Ca3IrSn3 (space group C2/m) by r²SCAN => computed E_gap 0.0 eV
AlInN2 (space group Pna21, #33) by HSEsol => magnetization M 0.0 μB per atom
AgCaF3 (space group R3c, #161) by r²SCAN => bulk modulus B0 62 GPa
hexagonal Laves phase Al2Zr(10-11) slab by r²SCAN => specific surface energy 1.8 J/m^2
Nb4TiS8 (space group P63/mmc, #194) by r²SCAN => magnetization M 0.0 μB per atom
Mn23BaF48 (space group P1, #1) by r2SCAN+U => V/N 13 A^3/atom
Pb4Hf3TeO13 (space group R3m) by r2SCAN, of the electrons alone, at long wavelengths => birefringence δ 0.014, RI 2.273
A15 Mo3Si(111) slab by r²SCAN => vacuum work function 4.1 eV
BaP2(11-1) slab (space group P21/c, #14) by r²SCAN => specific surface energy 0.6 J/m^2
HfSi2O6 (space group C2/c), Al on Si's site by r2SCAN, against HSE06's band edges => acceptor CTL w.r.t. VBM 1.94 eV, deepest defect transition level, from the nearer of the VBM and CBM 1.94 eV
GaBaF5(001) slab (space group P212121, #19) by r²SCAN => specific surface energy 0.4 J/m^2
Ga7InSi8O28 (space group P1, #1) by HSE => computed E_gap 5.5 eV
Ni5Fe4(101) slab (space group P4/mmm, #123) by r²SCAN => vacuum work function 4.3 eV
Bi3Sn3Cu2La10 (space group P-62m, #189) by r2SCAN+rVV10 => V/N 31 A^3/atom
stannite CdCu2SiTe4(001) slab by r²SCAN => specific surface energy 0.3 J/m^2
In2Zn5Te8 (space group I-4m2, #119), neutral vacant Te site, Te-rich by r2SCAN+rVV10 => E_form 2.2 eV